Calculated properties

CuInHfO4 (space group Pmc2_1), Ti dopant on a Hf site (TiHf), substitution level 1/4 / r2SCAN meta-GGA / spin polarization near the Fermi level -25.26 % / maximum spin magnetic moment on a single atom 0.160 Bohr magnetons
Co4Ni3 (0001) (space group P6_3/m), 9.9 Å thick film / r2SCAN meta-GGA (remark: doubtful) / spin polarization near the Fermi level -77.39 %
güggenite (MgCu2O3), Cr dopant on a Cu site (CrCu), substitution level 1/16 / GGA-PBEsol / spin polarization near the Fermi level 7.24 % / maximum spin magnetic moment on a single atom 1.848 Bohr magnetons
Fe3Pd5 (110) (space group P4/mmm), 5.7 Å thick film / HSEsol (remark: doubtful) / spin polarization near the Fermi level -38.52 %
Sc5Co4Ga (space group P4/mmm) / DFT-LDA (remark: doubtful) / spin polarization near the Fermi level 17.73 %
L12 TiPt3 (space group Pm-3m), Ru dopant on a Ti site (RuTi), substitution level 1/8 / GGA-PBEsol / spin polarization near the Fermi level -11.75 % / total magnetization of the cell 3.842 Bohr magnetons / maximum spin magnetic moment on a single atom 2.044 Bohr magnetons
Ti4MnSe8 (space group R-3m), Pb dopant on a Ti site (PbTi) (site 2 of 2), substitution level 1/16 / mBEEF (remark: doubtful) / spin polarization near the Fermi level 55.28 % / total magnetization of the cell 25.89 Bohr magnetons
ErFe2B2 (space group I4/mmm) / GGA-PBEsol / spin polarization near the Fermi level -78.14 % / maximum spin magnetic moment on a single atom 2.632 Bohr magnetons
NiAg2Al5 (11-20) (space group R3m), 4.3 Å thick film / HSE06 hybrid DFT / spin polarization near the Fermi level 3.01 % / maximum spin magnetic moment on a single atom 0.683 Bohr magnetons
Ti2Co3Ni (space group R-3m), Sc dopant on a Ti site (ScTi), substitution level 1/8 / HSE12 / spin polarization near the Fermi level -7.22 % / total magnetization of the cell 9.569 Bohr magnetons / maximum spin magnetic moment on a single atom 1.998 Bohr magnetons
L21 Rh2NiSn / GGA-PBEsol (remark: doubtful: the average over energy may be far from the value at the Fermi level itself, and can even change the other way) / spin polarization near the Fermi level -44.19 %
CeCr2CSi2 (space group P4/mmm), neutral C self-interstitial (C_i), 24-site supercell / rMS-RPBEl / spin polarization near the Fermi level 7.94 % / total magnetization of the cell 5.948 Bohr magnetons / maximum spin magnetic moment on a single atom 1.041 Bohr magnetons
UFe6Ge6 (space group P6/mmm) / GGA-PBEsol (remark: doubtful) / spin polarization near the Fermi level -9.74 %
PtNi12Sb3 (space group P4/mmm), Co dopant on a Ni site (CoNi) (site 5 of 5), 8.33% Co substitution / HSE06 hybrid DFT / spin polarization near the Fermi level -18.72 % / total magnetization of the cell 8.513 Bohr magnetons / maximum spin magnetic moment on a single atom 1.805 Bohr magnetons
SmMn6Ge6 (space group P6/mmm), Al dopant on a Ge site (AlGe) (site 2 of 3), substitution level 1/18 / GGA-PBEsol (remark: doubtful) / spin polarization near the Fermi level 54.39 % / total magnetization of the cell 47.82 Bohr magnetons
CoCu7 (010) (space group P2_1/m), 3.7 Å thick film / r2SCAN meta-GGA (remark: doubtful) / spin polarization near the Fermi level -14.49 %
NaSrRu2O6 (space group Pmc2_1) / GGA-PBEsol (remark: doubtful) / spin polarization near the Fermi level 9.12 %
MgZn2-type UNi2, Nb dopant on a U site (NbU), substitution level 1/12 / GGA-PBEsol / spin polarization near the Fermi level 20.99 %
BaMnRhP2 (space group I-4m2), neutral Ba monovacancy (VBa), 25-site supercell / r2SCAN meta-GGA (remark: doubtful) / spin polarization near the Fermi level -10.75 % / total magnetization of the cell 7.402 Bohr magnetons / maximum spin magnetic moment on a single atom 2.238 Bohr magnetons
Fe5Co3Pd2 (110) (space group P4/mmm), 7.7 Å thick film / HSE06 hybrid DFT (remark: doubtful) / spin polarization near the Fermi level 19.11 %
MnNi2Ga3 (110) (space group P4/mmm), 5.8 Å thick film / r2SCAN meta-GGA (remark: doubtful) / spin polarization near the Fermi level -24.63 %
Ag3CuCo2Sn2 (space group R-3m), Zn dopant on a Cu site (ZnCu), substitution level 1/4 / BEEF-vdW (remark: doubtful) / spin polarization near the Fermi level -9.14 % / total magnetization of the cell 0.973 Bohr magnetons / maximum spin magnetic moment on a single atom 0.173 Bohr magnetons
Ba3Cr2O8 (space group R-3m) / r²SCAN+rVV10 / spin polarization near the Fermi level 100 % / maximum spin magnetic moment on a single atom 0.849 Bohr magnetons
CrNi5 (space group P4/mmm), (101) surface, 9.5 Å film / HSE12 (remark: doubtful) / spin polarization near the Fermi level -2.46 %
Ti2In5, (100) film, ~10 Å thick, outermost In replaced by Cd / HSE06 hybrid DFT / spin polarization near the Fermi level -22.76 % / maximum spin magnetic moment on a single atom 1.584 Bohr magnetons
α-Cu3V2O8 (space group P-1), Co substituting for V, 1 in 4 / r2SCAN meta-GGA (remark: doubtful: the cells may be in different spin or electronic states, so their differences needn't come from the stated change) / spin polarization near the Fermi level 19.72 % / total magnetization of the cell 7.888 Bohr magnetons
L12 FePd3 (311) (space group Pm-3m), 4.6 Å thick film / GGA-PBEsol (remark: doubtful) / spin polarization near the Fermi level -42.90 %
Ra2ScPtO6 (space group Fm-3m), Ir dopant on a Pt site (IrPt), substitution level 1/4 / r2SCAN meta-GGA (remark: doubtful) / spin polarization near the Fermi level 27.74 % / total magnetization of the cell 1.066 Bohr magnetons / maximum spin magnetic moment on a single atom 1.217 Bohr magnetons
EuCuSb (space group P6_3/mmc), neutral Sb on the Cu site (SbCu), 24-site supercell / HSE06 hybrid DFT / spin polarization near the Fermi level 48.74 % / total magnetization of the cell 56.13 Bohr magnetons / maximum spin magnetic moment on a single atom 6.973 Bohr magnetons
NbCo2Te3 (space group P2_1/m) / rVV10 (remark: doubtful: differences from other cells or methods may come from unequal k-meshes, smearings or other settings) / spin polarization near the Fermi level -32.79 %
L10 PtMn, Ta dopant on a Mn site (TaMn), substitution level 1/16 / r2SCAN meta-GGA / spin polarization near the Fermi level -8.33 % / total magnetization of the cell 4.825 Bohr magnetons / maximum spin magnetic moment on a single atom 4.159 Bohr magnetons
CoCu2Al2 (space group I4mm), (110) surface, 6.3 Å film / HISS (remark: doubtful) / spin polarization near the Fermi level 17.64 %